Within SCAN+rVV10, Sc3YN2 (P63/mmc) (+1.2% biaxial strain in the (0001) plane) is found to have a density of states N(E) averaged over approximately EF ± 0.4 eV of 0.747 states/eV per atom.
ZnInGaSnN4 (Aem2) (Cm order with 100% unlike pairs) was studied in hybrid DFT (HSE06) (remark: doubtful: it includes the strain energy of another functional's geometry), where its total energy with respect to the Pm-ordered phase equals -45.10 meV atom⁻¹.
ZrRuOsAl (F-43m) was studied in DFT (PBEsol), where its computed Eg equals 0.00 eV.
Within hybrid DFT (HSE06), VPd2Au (P4/mmm) is found to have an enthalpy of formation of -0.22 eV/atom.
Within rSCAN, ordered Hf0.5Zr0.5OSe (Pmm2) (at 2 GPa) is found to have a volume per atom of 19.5 Å^3/atom.
Within DFT (r2SCAN), Cu2ZnGeS4 (CZGeS) (P1) is found to have an enthalpy of formation of -0.57 eV/atom.
Within r²SCAN+rVV10, CrBO4 (I-4) is found to have a net magnetic moment μ of 0.17 μB per atom.
In8O8Te3S (P4/mmm) (on the lattice of Bi8O8Te3S) was studied in hybrid DFT (HSE06), where its computed Eg equals 0.00 eV.
Within DFT (r2SCAN), Ni2BC (P-1) is found to have a computed Eg of 0.00 eV.
Within revTPSS, In3S4 (Fd-3m) is found to have a density of states N(E) averaged over approximately EF ± 0.4 eV of 0.329 states/eV per atom.
Within hybrid DFT (HSE06), CoSnTe (P21/c) is found to have a computed Eg (direct) of 0.508 eV and a median optical transition energy E_med of 2.421 eV.
Within DFT (r2SCAN), ordered HfW0.5Mo0.5Cr (C2/m) is found to have a density of states N(E) averaged over approximately EF ± 0.2 eV of 0.509 states/eV per atom.
Within DFT (r2SCAN), TaZr4W5 (P4/mmm) is found to have a density of states N(E) averaged over approximately EF ± 0.2 eV of 1.347 states/eV per atom, a G_Hill of 42.08 GPa, a Young's modulus (Voigt–Reuss–Hill average) of 117.1 GPa, an elastic stiffness c11 of 232.0 GPa, an elastic stiffness c12 of 169.0 GPa and an elastic stiffness c13 of 147.1 GPa.
Mn2IrO4 (P2/m) was studied in DFT (PBEsol), where its volume per atom equals 10.8 Å^3/atom.
BaAlSiF (P4/nmm) was studied in DFT (PBEsol), where its volume per atom equals 21.1 Å^3/atom.
Within optB86b-vdW, MgSiO3 (magnesium metasilicate) (P21/c) (+3% biaxial strain in the (100) plane) is found to have an electron effective mass m* of 0.44 m_e.
Within DFT (PBEsol), H8Co3P2O12 (P21/c) is found to have a lowest zone-center optical phonon frequency (negative if imaginary) of 77.25 cm^-1.
TiMo2Al2 (P4/mbm) (-3.6% biaxial strain in the (110) plane) was studied in hybrid DFT (HSE06), where its computed Eg equals 0.00 eV.
Within SevenNet-0 (machine-learned potential), Pt2CuAl (Pmmm) is found to have a lowest zone-center optical phonon frequency (negative if imaginary) of 72.71 cm^-1.
IrN2 (P21/c) (+0.5% uniaxial strain along [010]) was studied in hybrid DFT (HSE06), where its electron effective mass m* equals 1.43 m_e.
Within evGW@r²SCAN, ordered GaSe0.5S0.5 (Cm) (-3% uniaxial strain along [100], other dimensions held) (remark: doubtful: the step to a band edge, which was taken from another method's bands, may not hold here) is found to have a computed Eg of 2.34 eV.
HfVMo2N4 (P3m1) (+1% biaxial strain in the (0001) plane, other dimensions held) was studied in r²SCAN-L, where its computed Eg equals 0.00 eV.
Within PBEsol+DMFT, Rh4Pt6Ni2CuAu3 (P1) is found to have a largest screened d-shell local moment in the paramagnetic phase of 0.307 Bohr magnetons, a largest unscreened (instantaneous) d-shell local moment of 1.288 Bohr magnetons and a mass enhancement m*/m of 1.298.
Within PET-OMAD-S (machine-learned potential), SrLaRu2Si2 (P4mm) is found to have an enthalpy of formation of -0.72 eV/atom.
Within DFT (r2SCAN), InAl5As3Sb3 (P3m1) is found to have a volume per atom of 27.1 Å^3/atom.
Within DFT (r2SCAN), WMo (Cmm2) (+2% biaxial strain in the (001) plane) is found to have an a-axis length of 3.225 Å, a unit-cell parameter b of 4.570 Å, a unit-cell parameter c of 17.59 Å, a mass per unit volume of 14.34 g cm⁻³, a mean nearest-neighbor separation of 2.725 Å and a smallest first-neighbour distance of tungsten of 2.721 Å.
Within WC, MnCo2Ni5 (Cmmm) is found to have a density of states N(E) averaged over approximately EF ± 0.2 eV of 1.179 states/eV per atom, a spin polarisation of the electronic states near the Fermi level of -33.86 % and a maximum local spin moment of 2.745 Bohr magnetons.
Pb3MgS4 (P4/mmm) (+3% biaxial strain in the (001) plane, other dimensions held) was studied in HLE16, where its electron effective mass m* equals 0.28 m_e.
Within optB86b-vdW, Ni2Se3 (R-3) (-1.5% biaxial strain in the (0001) plane, other dimensions held) is found to have a density of states N(E) averaged over approximately EF ± 0.2 eV of 0.604 states/eV per atom.
ordered Mg0.75Zn0.25S0.25Te0.75 (R3m) was studied in hybrid DFT (HSE06) (remark: doubtful: it includes the strain energy of another functional's geometry), where its enthalpy of formation equals -1.01 eV/atom.
CaPb2Te3 (Immm) (+0.5% uniaxial strain along [010]) was studied in BLYP, where its harmonic mean of the directional hole effective masses equals 0.178 m_e.
Pb2RuTaO6 (P4/mmm) (-1% biaxial strain in the (110) plane) was studied in DFT (PBEsol), where its density of states N(E) averaged over approximately EF ± 0.2 eV equals 0.316 states/eV per atom, its spin polarisation of the electronic states near the Fermi level equals -36.61 %, its maximum local spin moment equals 0.538 Bohr magnetons, its strain-induced change in total energy equals 2.513 meV atom⁻¹ and its mean in-plane stress σ∥ (positive = tensile) equals -2.947 GPa.